First-principles data

cubic MgRuIrSn(110) surface (space group #216), 6.7 Å thick film / PET-OMat-S (machine-learned potential) / surface energy: 1.59 J/m²
tetragonal Ti4VIr3(100) surface (space group #139), 8.7 Å thick film / DFT (PBEsol) / surface energy: 2.48 J/m²
tetragonal HfPdCu(110) surface (space group #107), 9.5 Å thick film / HISS (remark: doubtful: it includes the strain energy of another functional's geometry) / surface energy: 1.75 J/m²
orthorhombic Mg2Cd2ZnS5(100) surface (space group #44), 4.0 Å thick film / r2SCAN meta-GGA / surface energy: 0.47 J/m²
tetragonal La5SnTe4(100) surface (space group #87), 10.2 Å thick film / r2SCAN+SOC (remark: doubtful: it includes the strain energy of another functional's geometry) / surface energy: 0.73 J/m²
hexagonal Mg3Y3AuCu2(10-10) surface (space group #189), 12.8 Å thick film / HSE06 hybrid DFT (remark: doubtful: it includes the strain energy of another functional's geometry) / surface energy: 1.23 J/m²
hexagonal ZrPdAg(11-20) surface (space group #194), 7.1 Å thick film / DFT (PBEsol) / surface energy: 1.55 J/m²
tetragonal Hf2PdH2(101) surface (space group #139), 12.2 Å thick film / HSE06 hybrid DFT (remark: doubtful: it includes the strain energy of another functional's geometry) / surface energy: 1.91 J/m²
orthorhombic TiRh6Al5(010) surface (space group #65), 12.6 Å thick film / r2SCAN meta-GGA / surface energy: 1.81 J/m²
Cs2PaF7 (space group C2/c), (001) surface, 3.5 Å film / HISS (remark: doubtful: it includes the strain energy of another functional's geometry) / surface energy: 0.12 J/m²
tetragonal V4Mo5(110) surface (space group #139), 12.9 Å thick film / DFT (PBEsol) / surface energy: 2.97 J/m²
orthorhombic TaNiGe(001) surface (space group #62), 3.6 Å thick film / DFT (PBEsol) / surface energy: 2.35 J/m²
trigonal V3CrAl2C2(11-20) surface (space group #156), 5.7 Å thick film / r2SCAN meta-GGA (remark: doubtful: it includes the strain energy of another functional's geometry) / surface energy: 2.80 J/m²
Cd2HgSeTe2 (space group Cm), (010) surface, 6.8 Å film / N12-SX (remark: doubtful: it includes the strain energy of another functional's geometry) / surface energy: 0.21 J/m²
tetragonal Y2ZnIn(110) surface (space group #123), 5.1 Å thick film / HSE06 hybrid DFT (remark: doubtful: it includes the strain energy of another functional's geometry) / surface energy: 1.12 J/m²
tetragonal La3W2N6(101) surface (space group #139), 3.9 Å thick film / r2SCAN meta-GGA / surface energy: 1.45 J/m²